Computed values

V_Pt on the Si-terminated I4/mmm Pt2Si(110) surface, unreconstructed surface, lowest-energy termination by PBEsol + transition-state theory with r2SCAN vibrations (remark: the same calculation in r2SCAN missed its lab check on pure metals' adatoms; may not be converged with the cell's size) => log10[D_d (cm²/s)] across [-110] at T = 300 °C -13.5, log10 of the surface mass-transport diffusivity δD (cm³/s) at 100 °C across [-110], stoichiometric crystal -35.5, log10 of the surface mass-transport diffusivity δD (cm³/s) at 300 °C across [-110], stoichiometric crystal -26.6, log10 of the surface mass-transport diffusivity δD (cm³/s) at 400 °C across [-110], stoichiometric crystal -24.2
the Si adatom on Si-terminated C11b MoSi2(101), ideal cut, lowest-energy termination by RPBE + transition-state theory with r2SCAN vibrations (remark: the same calculation in r2SCAN missed its lab check on pure metals' adatoms; this ideal face wouldn't be stable in equilibrium) => log10 D of the defect itself, not weighted by its concentration, in cm²/s at 300 °C along [010] -5.9
W atom adsorbed on the Si/W-terminated C11b-WSi2(103) surface, ideal truncation of the bulk crystal by r2SCAN + transition-state theory with r2SCAN vibrations (remark: this method missed its lab check on pure metals' adatoms; its lowest form is W on Si's site plus Si adatom; a lower path may exist; may not be converged with the cell's size; this ideal face wouldn't be stable in equilibrium) => log10[D_d (cm²/s)] across [010] at T = 300 °C -16.6, log10 of the surface mass-transport diffusivity δD (cm³/s) at 100 °C across [010], stoichiometric crystal -55.6, log10 of the surface mass-transport diffusivity δD (cm³/s) at 300 °C across [010], stoichiometric crystal -39.0, log10 of the surface mass-transport diffusivity δD (cm³/s) at 400 °C across [010], stoichiometric crystal -34.4